Calculated properties

formula	system	theory	remark	⁶⁷Zn quadrupole coupling constant (C_Q) [MHz]	η$_{Q}$
amorphous Ga-Zn mixed oxide with a molar Ga-to-Zn ratio of 1:1	Zn atom (bonded to 4 O at 1.87 to 2.21 Å), defect-free, quenched sample 7	r²SCAN	such values missed their lab check; a learned potential made the glass	33.7	0.30
amorphous In-Zn mixed oxide with a molar In-to-Zn ratio of 1:3	Zn atom (bonded to 4 O at 1.95 to 2.05 Å), defect-free, quenched sample 6	r²SCAN	such values missed their lab check; a learned potential made the glass	18.3	0.54
amorphous Ga-Zn mixed oxide with a molar Ga-to-Zn ratio of 2:1	Zn atom (bonded to 4 O; to 5 O without the defect; 2.46 Å from the defect) at an O vacancy holding two H (charge 0; as two H on metals; the missing O was bonded to 2 Ga and 2 Zn; nearest metals Ga at 2.2 Å, Ga at 2.4 Å, Zn at 2.5 Å, Zn at 2.6 Å and Ga at 3.6 Å)	r²SCAN	such values missed their lab check; a learned potential made the glass	-23.9	0.35
amorphous In-Zn oxide (In:Zn = 1:1)	Zn atom (bonded to 4 O at 1.96 to 2.00 Å) (the higher in coupling of 2 such), defect-free, quenched sample 6	r²SCAN	such values missed their lab check; a learned potential made the glass	21.5	0.70